Calculated properties

MnP-type nickel monosilicide (space group Pnma, No. 62), (001) biaxial strain, ε = +1% by PBE -> longest Si bond length in the first coordination shell 2.695 Å, out-of-plane strain normal to (001) -0.883 %
ordered Ge0.25Si0.75O2 (space group C2, No. 5), (001) biaxial strain, ε = +4.5% by PBE -> longest Si bond length in the first coordination shell 1.650 Å, out-of-plane strain normal to (001) 0.093 %
ordered NiGe0.5Si0.5 (space group Pmc21, No. 26), +3% uniaxial strain parallel to [001] by PBE -> longest Si bond length in the first coordination shell 2.794 Å, mean strain normal to the load axis -1.052 %
SnSi4C (space group Cm, No. 8), (010) biaxial strain, ε = -1.5% by PBE -> longest Si bond length in the first coordination shell 2.564 Å, out-of-plane strain normal to (010) 0.906 %
open-framework Si (Si24) (space group Cmcm), -1.5% biaxial strain in the (001) plane by PBE -> longest Si bond length in the first coordination shell 2.392 Å, out-of-plane strain normal to (001) 0.864 %
tungsten molybdenum silicide W2MoSi6 (space group Fmmm, No. 69), +1.6% uniaxial strain parallel to [010] by PBE -> longest Si bond length in the first coordination shell 2.680 Å, mean strain normal to the load axis -0.271 %
C54-titanium disilicide, (001) biaxial strain, ε = +2% by PBE -> longest Si bond length in the first coordination shell 2.852 Å, out-of-plane strain normal to (001) -0.471 %
silica (space group P1, No. 1), (001) biaxial strain, ε = -1.2% by PBEsol -> longest Si bond length in the first coordination shell 1.644 Å, out-of-plane strain normal to (001) 1.109 %
MoIrSiGe (space group Pmm2, No. 25), pressure: 6 GPa by r²SCAN -> longest Si bond length in the first coordination shell 3.057 Å, relative change in volume ΔV/V_0 -2.381 %
TaTi3Si4 (space group Pmmm), -1.5% uniaxial strain along [100] by PBEsol -> longest Si bond length in the first coordination shell 2.906 Å, mean strain normal to the load axis 0.506 %
ordered Sn0.5Si0.5O2 (space group Pmmm, No. 47), pressure: 20 GPa by r²SCAN -> longest Si bond length in the first coordination shell 1.922 Å, relative change in volume ΔV/V_0 -6.697 %
chromium(II) orthosilicate (space group Fddd, No. 70), +1.5% uniaxial strain parallel to [001] by PBE -> longest Si bond length in the first coordination shell 1.649 Å, mean strain normal to the load axis -0.741 %